Within PW91, a (11-20)-oriented surface of Al1 Ga1 P2 (space group R3m, rhombohedral) (9.6 Å film) (remark: doubtful: it includes the strain energy of another functional's geometry) is found to have a specific surface energy of 0.84 J m-2.
A (100)-oriented surface of Co1 H3 Zr1 (space group Cmcm, orthorhombic) (7.1 Å film) was studied in PBE, where its specific surface energy equals 1.74 J m-2.
Within r2SCAN, a (010)-oriented surface of Pd3 Rb2 Se4 (space group Fddd, orthorhombic) (11.3 Å film) is found to have a specific surface energy of 0.78 J m-2.
A (11-20)-oriented surface of Al1 As1 In2 Sb2 (space group P3m1, trigonal) (6.7 Å film) was studied in PBE, where its specific surface energy equals 0.45 J m-2.
Within rigid-ion Morse (force field), the (11-20) surface of BaSrO2 (space group R-3m) (5.7 Å film) is found to have a specific surface energy of 1.02 J m-2.
A (001)-oriented surface of F6 Li2 Pt1 (space group P42/mnm, tetragonal) (18.3 Å film) was studied in RPBE (remark: doubtful: it includes the strain energy of another functional's geometry), where its specific surface energy equals 0.17 J m-2.
The (10-10) surface of MgAg (space group R-3m) (3.4 Å film) was studied in LDA, where its specific surface energy equals 0.98 J m-2.
Within PET-OMAD-S (machine-learned potential), the (11-20) surface of In2PSb (space group R3m) (4.4 Å film) is found to have a specific surface energy of 0.41 J m-2.
Within r2SCAN, the (100) surface of Co2NiSi6 (space group I4/mmm) (3.8 Å film) is found to have a specific surface energy of 1.74 J m-2.
A (10-10)-oriented surface of wurtzite GaN (space group P63mc, hexagonal) (8.4 Å film) was studied in PBE+D3(BJ) (remark: doubtful: it includes the strain energy of another functional's geometry), where its specific surface energy equals 1.88 J m-2.
Within PBE, the (100) surface of D022 VNi3 (space group I4/mmm) (7.0 Å film) (remark: doubtful: it includes the strain energy of another functional's geometry) is found to have a specific surface energy of 2.69 J m-2.
A (11-20)-oriented surface of Cd1 N2 Si1 (space group R3m, rhombohedral) (9.5 Å film) was studied in MACE-MPA-0 (machine-learned potential), where its specific surface energy equals 0.32 J m-2.
Within PBEsol, a (11-20)-oriented surface of δ-WN (5.7 Å film) is found to have a specific surface energy of 2.04 J m-2.
Experimentally, SiO2 (phase not stated) has a mean surface energy of 0.2577 J/m² (powder, filler surface in air, sum of dispersion and polar components, gravimetric wetting measurement). A (001)-oriented surface of moganite (SiO2) (13.7 Å film) was studied in LDA (remark: doubtful: it includes the strain energy of another functional's geometry), where its specific surface energy equals 2.33 J m-2.
A (100)-oriented surface of Co5 Ge2 Si3 (space group C2/m, monoclinic) (6.0 Å film) was studied in PBEsol, where its specific surface energy equals 0.82 J m-2.
Within PBE, a (110)-oriented surface of rock salt TiN (space group Fm-3m, cubic) (10.5 Å film) is found to have a specific surface energy of 2.64 J m-2.
Within MACE-MPA-0 (machine-learned potential), the (010) surface of Ti3NbCN3 (space group Cm) (4.5 Å film) is found to have a specific surface energy of 2.94 J m-2.
Within PBE, a (10-10)-oriented surface of Ge1 Te1 (space group P63/mmc, hexagonal) (11.0 Å film) (remark: doubtful: it includes the strain energy of another functional's geometry) is found to have a specific surface energy of 0.26 J m-2.
Within PBEsol, a (001)-oriented surface of Ag1 Al3 (space group C2/m, monoclinic) (9.6 Å film) is found to have a specific surface energy of 1.04 J m-2.
The (11-20) surface of PdTeSe (space group P3m1) (3.9 Å film) was studied in PBEsol, where its specific surface energy equals 0.57 J m-2.
The (001) surface of rock-salt PbSe (space group Fm-3m) (15.5 Å film) was studied in LDA, where its specific surface energy equals 0.34 J m-2.
A (001)-oriented surface of Ge1 Pd2 Si1 (space group P21/m, monoclinic) (18.9 Å film) was studied in LDA (remark: doubtful: it includes the strain energy of another functional's geometry), where its specific surface energy equals 1.47 J m-2.
Within AM05, a (001)-oriented surface of Nb1 O4 Y1 (space group P2/c, monoclinic) (10.5 Å film) is found to have a specific surface energy of 0.99 J m-2.
A (010)-oriented surface of O2 Sn1 Sr1 (space group P21/m, monoclinic) (6.6 Å film) was studied in PET-OMAD-S (machine-learned potential), where its specific surface energy equals 0.53 J m-2.
Within SevenNet-l3i5 (machine-learned potential), a (101)-oriented surface of Ni2 S2 Tl1 (space group I4/mmm, tetragonal) (7.1 Å film) is found to have a specific surface energy of 0.16 J m-2.
In the lab, Ag (Fm-3m) shows a mean surface energy of 1.14 J/m² (crystal-vapor). Within MACE-MPA-0 (machine-learned potential), the (0001) surface of 4H-Ag (space group P63/mmc) (12.1 Å film) is found to have a specific surface energy of 0.70 J m-2.
A (010)-oriented surface of Ag2 Ba1 Se4 Sn1 (space group I222, orthorhombic) (3.9 Å film) was studied in PBE, where its specific surface energy equals 0.17 J m-2.
A (11-20)-oriented surface of C1 N1 Ta1 Ti1 (space group R3m, rhombohedral) (9.2 Å film) was studied in BLYP (remark: doubtful: it includes the strain energy of another functional's geometry), where its specific surface energy equals 2.47 J m-2.
A (110)-oriented surface of Mo1 Si2 Ti1 (space group P21/m, monoclinic) (9.2 Å film) was studied in PBEsol, where its specific surface energy equals 2.22 J m-2.
A (001)-oriented surface of B20 PtAl (4.9 Å film) was studied in PET-OMAD-S (machine-learned potential), where its specific surface energy equals 1.55 J m-2.
Within PBEsol, the (10-10) surface of Mg3Zn2CdO6 (space group P31m) (14.9 Å film) is found to have a specific surface energy of 1.19 J m-2.
The (010) surface of HfTiO4 (space group P21/m) (3.6 Å film) was studied in MACE-MPA-0 (machine-learned potential) (remark: doubtful: the cells may differ in a second way, such as a distortion that only some of them made, so their differences needn't come from the stated change), where its specific surface energy equals 0.42 J m-2.